| Crystal | Space group | Case | Theory | Result |
|---|---|---|---|---|
| silver orthovanadate | C2/c, no. 15 | temperature: 300 | Boltzmann equation in PET-MAD, on a structure that the potential relaxed and DFT didn't | mean relative phonon linewidth at room temperature (BTE, machine-learning potential) 13.35 % |
| In3AgRb2Te6 | C2/c, no. 15 | temperature: 300 | Boltzmann equation in PET-MAD, on a structure that the potential relaxed and DFT didn't | mean relative phonon linewidth at room temperature (BTE, machine-learning potential) 9.00 % |
| CsNiO2 | C2/c | temperature: 300 | Boltzmann equation in PET-OMat, on a structure that the potential relaxed and DFT didn't | mean relative phonon linewidth at room temperature (BTE, machine-learning potential) 28.43 % |
| dilead molybdate | C2/m, no. 12 | temperature: 300 | Boltzmann equation in PET-MAD, on a structure that the potential relaxed and DFT didn't | mean relative phonon linewidth at room temperature (BTE, machine-learning potential) 25.98 % |
| vanadium antimonate | I41md, no. 109 | temperature: 300, grain: 50 | Boltzmann equation in PET-OMat, on a structure that the potential relaxed and DFT didn't | mean relative phonon linewidth at room temperature (BTE, machine-learning potential) 0.84 %; coherence fraction κC/κL at room temperature (MLIP, BTE) 1.76 %; four-phonon scattering rate normalized to the total rate for heat-carrying phonons at room temperature (BTE with MLP force constants) 2.6 %; phonon mean free path at 50% cumulative lattice thermal conductivity at room temperature (BTE, machine-learning potential) 77.0 nm |
| Tl2SiTe4 | P21/c, no. 14 | temperature: 300 | Boltzmann equation in PET-MAD, on a structure that the potential relaxed and DFT didn't | mean relative phonon linewidth at room temperature (BTE, machine-learning potential) 11.81 % |
| molybdenum monocarbide | I41md, no. 109 | temperature: 300 | Boltzmann equation in PET-MAD, on a structure that the potential relaxed and DFT didn't | mean relative phonon linewidth at room temperature (BTE, machine-learning potential) 0.40 %; coherence fraction κC/κL at room temperature (MLIP, BTE) 0.00 %; four-phonon scattering rate normalized to the total rate for heat-carrying phonons at room temperature (BTE with MLP force constants) 9.0 %; phonon mean free path at 50% cumulative lattice thermal conductivity at room temperature (BTE, machine-learning potential) 132.0 nm |
| Sn2Cs2Te3 | I213, no. 199 | temperature: 300 | Boltzmann equation in PET-MAD, on a structure that the potential relaxed and DFT didn't | mean relative phonon linewidth at room temperature (BTE, machine-learning potential) 12.18 % |
| GeV2O6 | C2/m, no. 12 | temperature: 300 | Boltzmann equation in PET-OMat, on a structure that the potential relaxed and DFT didn't | mean relative phonon linewidth at room temperature (BTE, machine-learning potential) 1.69 %; coherence fraction κC/κL at room temperature (MLIP, BTE) 2.73 %; four-phonon scattering rate normalized to the total rate for heat-carrying phonons at room temperature (BTE with MLP force constants) 3.9 %; phonon mean free path at 50% cumulative lattice thermal conductivity at room temperature (BTE, machine-learning potential) 47.6 nm |
| Y2La2Ag4Tl2Te9 | C2/m, no. 12 | temperature: 300 | Boltzmann equation in PET-MAD, on a structure that the potential relaxed and DFT didn't | mean relative phonon linewidth at room temperature (BTE, machine-learning potential) 8.22 % |
| BaCu2S2 | I4/mmm | temperature: 300 | Boltzmann equation in PET-MAD, on a structure that the potential relaxed and DFT didn't | mean relative phonon linewidth at room temperature (BTE, machine-learning potential) 11.38 % |
| Ca7Pb6La2Ge6Si3O34 | P-6 | temperature: 300 | Boltzmann equation in PET-MAD, on a structure that the potential relaxed and DFT didn't | mean relative phonon linewidth at room temperature (BTE, machine-learning potential) 8.47 % |